reaction Al(N(CH3)2)I* → AlI* + N(CH3)2* on Al/Cu-terminated η2-CuAl(001) (axes b < c < a) by harmonic transition-state theory on rev-vdW-DF2 (remark: this method missed its lab check on barriers; a lower path, on which other bonds change too, may exist) → log10 k_fwd (s⁻¹) at 200 °C 1.0, log10 k_fwd (s⁻¹) at 300 °C 3.3, log10 k_fwd (s⁻¹) at 400 °C 4.8, log10 of the reverse rate coefficient in s⁻¹ per surface site at 300 °C, for unit coverages of the reacting species 7.0
the reaction CH3C(O)2CHC(CH)O* → CH3C(O)2CHC(C)O* + H* on Rh(100) by harmonic transition-state theory on RPBE//rev-vdW-DF2 → log10 k_fwd (s⁻¹) at 200 °C 7.0, log10 k_fwd (s⁻¹) at 300 °C 8.1, log10 k_fwd (s⁻¹) at 400 °C 8.9, log10 of the reverse rate coefficient in s⁻¹ per surface site at 300 °C, for unit coverages of the reacting species 5.3
CH₃OH* dissociation into CH₃* and OH* on Ru(0001) with 5.9 preadsorbed C₂H₅ per nm², lateral cell area: 1.02 nm² by harmonic transition-state theory on rev-vdW-DF2 (remark: this method missed its lab check on clean surfaces' barriers; the program warned about an electronic state; a lower path, on which other bonds change too, may exist) → log10 k_fwd (s⁻¹) at 200 °C -10.7, log10 k_fwd (s⁻¹) at 300 °C -6.7, log10 k_fwd (s⁻¹) at 400 °C -3.9, log10 of the reverse rate coefficient in s⁻¹ per surface site at 300 °C, for unit coverages of the reacting species -6.8, log10 of the reactive sticking coefficient at 300 °C, neglecting site blocking by the layer -19.7
reaction MoH2(EtCp)2* → MoH2(EtCp)* + (EtCp)* on Mo(110) precovered with 9.1 H per nm², lateral cell area: 1.75 nm² by harmonic transition-state theory on optB88-vdW//rev-vdW-DF2 (remark: the same calculation in rev-vdW-DF2 missed its lab check on clean surfaces' barriers; an adsorbate's ring lies on the surface, and has nearly left its metal; only an estimate, as no saddle converged; may be too fast, as any rise to the separated fragments isn't counted) → log10 k_fwd (s⁻¹) at 200 °C 7.7, log10 k_fwd (s⁻¹) at 300 °C 8.6, log10 k_fwd (s⁻¹) at 400 °C 9.3
the reaction Ir(EtCp)(CO)2* + O* → Ir(EtCp)(CO)* + CO2* on Ir(111) precovered with 7.4 O per nm², 1.61 nm² cell by harmonic transition-state theory on RPBE//rev-vdW-DF2 (remark: may be too fast, as any rise to the separated fragments isn't counted) → log10 of the site-normalized forward rate constant in s⁻¹ at unit coverages, 200 °C -7.5, log10 of the site-normalized forward rate constant in s⁻¹ at unit coverages, 300 °C -3.9, log10 of the site-normalized forward rate constant in s⁻¹ at unit coverages, 400 °C -1.4
the reaction Ru(C2H5)F4* + H* → RuF4* + C2H6* on Al/Ru-terminated RuAl(110) by harmonic transition-state theory on RPBE//rev-vdW-DF2 (remark: only an estimate, as no saddle converged) → log10 of the site-normalized forward rate constant in s⁻¹ at unit coverages, 200 °C -6.7, log10 of the site-normalized forward rate constant in s⁻¹ at unit coverages, 300 °C -3.0, log10 of the site-normalized forward rate constant in s⁻¹ at unit coverages, 400 °C -0.4, log10 of the reverse rate coefficient in s⁻¹ per surface site at 300 °C, for unit coverages of the reacting species -5.4
reaction Ni(EtCp)* + H* → Ni* + EtCpH* on Al-terminated Ni2Al3(10-11), EtCpH: 1-ethylcyclopentadiene by harmonic transition-state theory on RPBE//rev-vdW-DF2 (remark: the surface itself rearranges; the saddle is only one stage's, and another may be higher; DFT didn't follow the whole path) → log10 of the site-normalized forward rate constant in s⁻¹ at unit coverages, 200 °C -20.7, log10 of the site-normalized forward rate constant in s⁻¹ at unit coverages, 300 °C -15.0, log10 of the site-normalized forward rate constant in s⁻¹ at unit coverages, 400 °C -11.0
Zr(CH₃)₂(ad) + H(ad) → Zr(CH₃)(ad) + CH₄(ad) on Si-terminated ZrSi₂(021), axes chosen so that c < a < b by harmonic transition-state theory on RPBE//rev-vdW-DF2 (remark: the saddle is only one stage's, and another may be higher; DFT didn't follow the whole path) → log10 of the site-normalized forward rate constant in s⁻¹ at unit coverages, 200 °C 3.2, log10 of the site-normalized forward rate constant in s⁻¹ at unit coverages, 300 °C 5.0, log10 of the site-normalized forward rate constant in s⁻¹ at unit coverages, 400 °C 6.3, log10 of the reverse rate coefficient in s⁻¹ per surface site at 300 °C, for unit coverages of the reacting species -0.6